A Mn_Ga-O_N pair in Ga1 N1 (+1 charge state, spin-2, near-Cs symmetry) was studied in HSE06 hybrid DFT, where its total gallium spin population equals 0.09 electrons, its total manganese spin population equals 3.88 electrons, its total nitrogen spin population equals -0.03 electrons and its total oxygen spin population equals 0.07 electrons. Within PBEsol on HSE06 geometries, a Li_Ga-S_O pair in monoclinic Ga2O3 (defect charge +1, electron spin 1/2, Ga site with 4 Ga–O bonds averaging 1.84 Å and O site with 3 O–Ga bonds averaging 1.91 Å, symmetry approx. C1) (remark: this charge is never the stable one) is found to have a total gallium spin population of 0.03 electrons, a total lithium spin population of 0.00 electrons, a total oxygen spin population of 0.40 electrons and a total sulfur spin population of 0.57 electrons.